Calculations on Cu$_{4}$SiGeTe$_{6}$ (#8) with DFT-r2SCAN yield a shortest distance from Ge to its first shell of neighbours of 2.604 Å and a longest distance from Ge to its first shell of neighbours of 2.739 Å.
Calculations on PdGeSe$_{4}$ (#10) with r2SCAN+D3(BJ) yield a shortest distance from Ge to its first shell of neighbours of 2.510 Å and a longest distance from Ge to its first shell of neighbours of 2.555 Å.
Calculations on Mn$_{2}$SiGe (#4) with DFT-PBEsol yield a shortest distance from Ge to its first shell of neighbours of 2.330 Å and a longest distance from Ge to its first shell of neighbours of 2.847 Å.
With DFT-PBEsol, we obtain for La$_{3}$Fe$_{2}$Ge$_{4}$ (#12) a shortest distance from Ge to its first shell of neighbours of 2.341 Å and a longest distance from Ge to its first shell of neighbours of 2.370 Å.